Simulation summary

crystal	case	functional	remark	standard Gibbs energy change at 25 °C [kJ/mol]
aqueous conversion of [Mn(NH3)(H2O)6]²⁺ (pentagonal bipyramidal, sextet) to [Mn(NH3)(H2O)5]²⁺ (octahedral, sextet)	balanced by liquid water	LC-ωPBE-D3(BJ)/SMD//B3LYP-D4 with no outer waters	not checked against measurements	-27.5
aqueous conversion of [MoCl2(OH)4]²⁻ (octahedral, triplet) to [MoOCl2(OH)2]²⁻ (trigonal bipyramidal, singlet)	balanced by liquid water	r²SCAN-D4/SMD//B3LYP-D4 with no outer waters	not checked against measurements	36.3
aqueous conversion of [Mg(H3SiO4)(H2O)5]⁺ (octahedral, singlet, ligand bound by 1 O, protonated at O ×3) to [Mg(H3SiO4)(H2O)4]⁺ (octahedral, singlet, ligand bound by 1 O and 1 OH, protonated at O ×2 and coordinated O)	balanced by liquid water; ligand, in any protonation state: silicate	PBE0-D3(BJ)/SMD//B3LYP-D4 with no outer waters	not checked against measurements	14.4
aqueous conversion of [VO(C2HO4)(OH)(H2O)2]⁺ (octahedral, singlet, ligand bound by 2 carboxyl O, protonated at carboxyl O) to [VO2(C2H2O4)(H2O)3]⁺ (octahedral, singlet, ligand bound by 1 carboxyl O, protonated at carboxyl O ×2)	balanced by liquid water; ligand, in any protonation state: oxalate	ωB97M-V/SMD//B3LYP-D4 with 12 explicit outer waters and a learned potential's vibrations	not checked against measurements; unsure by about 10 kJ/mol; a species often fell apart among outer waters	1.0
aqueous conversion of [WO3(C2H4NO2)(OH)]²⁻ (distorted octahedral, singlet, ligand bound by 1 amine N and 1 carboxyl O) to [WO2(C2H4NO2)(OH)3]²⁻ (octahedral, singlet, ligand bound by 1 amine N)	balanced by liquid water; ligand, in any protonation state: glycinate	r²SCAN-D4/SMD//B3LYP-D4 with no outer waters	not checked against measurements	20.6
aqueous conversion of [In(OH)(H2O)5]²⁺ (octahedral, singlet) to [In(OH)(H2O)6]²⁺ (pentagonal bipyramidal, singlet)	balanced by liquid water	ωB97M-V/SMD//B3LYP-D4 with no outer waters	not checked against measurements	15.3
the aqueous conversion of [Ge(C2H3O2)(OH)3(H2O)] (trigonal bipyramidal, singlet, ligand bound by 1 carboxyl O) to [Ge(C2H4O2)(OH)4] (trigonal bipyramidal, singlet, ligand bound by 1 carboxyl O, protonated at carboxyl O)	balanced by liquid water; ligand, in any protonation state: acetate	ωB97M-V/SMD//B3LYP-D4 with no outer waters	not checked against measurements	0.5
aqueous conversion of [Ru(C2H7NO)(H2O)4]³⁺ (octahedral, doublet, ligand bound by 1 alcohol OH and 1 amine N, protonated at coordinated alcohol O) to [Ru(C2H7NO)(H2O)5]³⁺ (octahedral, doublet, ligand bound by 1 amine N, protonated at alcohol O)	balanced by liquid water; ligand, in any protonation state: ethanolamine	ωB97M-V/SMD//B3LYP-D4 with 12 explicit outer waters and a learned potential's vibrations	not checked against measurements; unsure by about 10 kJ/mol	26.0
the aqueous conversion of [Bi(HO2)2(H2O)4]⁺ (octahedral, singlet, ligand bound by 2 O, protonated at O ×2) to [Bi(HO2)2(H2O)6]⁺ (dodecahedral, singlet, ligand bound by 2 O, protonated at O ×2)	balanced by liquid water; ligand, in any protonation state: peroxide	ωB97M-V/SMD//B3LYP-D4 with 12 explicit outer waters and a learned potential's vibrations	not checked against measurements; unsure by about 10 kJ/mol	3.0
aqueous conversion of [Ga(NH3)2(OH)(H2O)3]²⁺ (octahedral, singlet) to [Ga(NH3)2(OH)(H2O)2]²⁺ (trigonal bipyramidal, singlet)	balanced by liquid water	PBE0-D3(BJ)/SMD//B3LYP-D4 with no outer waters	not checked against measurements	-2.8
aqueous conversion of [Sn(C6H5N3)(OH)(H2O)2]⁺ (distorted seesaw, singlet, ligand bound by 1 ring N, protonated at ring N) to [Sn(C6H5N3)(OH)(H2O)]⁺ (trigonal pyramidal, singlet, ligand bound by 1 ring N, protonated at ring N)	balanced by liquid water; ligand, in any protonation state: benzotriazole	ωB97M-V/SMD//B3LYP-D4 with no outer waters	not checked against measurements	-11.8
the aqueous conversion of [CeF3(OH)]⁻ (tetrahedral, doublet) to [CeF3(OH)(H2O)2]⁻ (octahedral, doublet)	balanced by liquid water	LC-ωPBE-D3(BJ)/SMD//B3LYP-D4 with no outer waters	not checked against measurements	14.6
aqueous conversion of [CoF3(H2O)3] (octahedral, singlet) to [CoF3(H2O)3] (octahedral, quintet)	-	LC-ωPBE-D3(BJ)/SMD//B3LYP-D4 with no outer waters	not checked against measurements	-19.8
aqueous conversion of [Cu(C6H12NO4)(H2O)] (roughly tetrahedral, singlet, ligand bound by 1 alcohol OH, 1 amine N and 1 carboxyl O, protonated at alcohol O and coordinated alcohol O) to [Cu(C6H12NO4)] (seesaw, singlet, ligand bound by 2 alcohol OH, 1 amine N and 1 carboxyl O, protonated at coordinated alcohol O ×2)	balanced by liquid water; ligand, in any protonation state: bicinate	r²SCAN-D4/SMD//B3LYP-D4 with no outer waters	not checked against measurements	24.2
aqueous conversion of [FeF3(OH)(H2O)2]⁻ (octahedral, sextet) to [FeF3(OH)]⁻ (tetrahedral, sextet)	balanced by liquid water	ωB97M-V/SMD//B3LYP-D4 with 12 explicit outer waters and a learned potential's vibrations	not checked against measurements; unsure by about 10 kJ/mol	34.0
aqueous conversion of [Ce(OH)3(H2O)3] (distorted octahedral, doublet) to [Ce(OH)3(H2O)] (tetrahedral, doublet)	balanced by liquid water	LC-ωPBE-D3(BJ)/SMD//B3LYP-D4 with no outer waters	not checked against measurements	-5.0